[r2SCAN+rVV10] tetragonal silver gallium selenide AgGa5Se8 (space group P-42m): electron density-of-states effective mass = 0.17 mₑ, conduction band effective density of states Nc at 300 K = 1.7e+18 cm⁻³, gap to the next-higher conduction band = 0.69 eV, hole eff. mass = 0.98 mₑ, hole DOS mass mdh = 3.6 mₑ, VB effective density of states at 300 K = 1.7e+20 cm⁻³
[r²SCAN] ScInS2 (space group P63/mmc): electron density-of-states effective mass = 0.85 mₑ, conduction band effective density of states Nc at 300 K = 2e+19 cm⁻³, gap to the next-higher conduction band = 0.37 eV, hole eff. mass = 0.32 mₑ, hole DOS mass mdh = 0.41 mₑ, VB effective density of states at 300 K = 6.5e+18 cm⁻³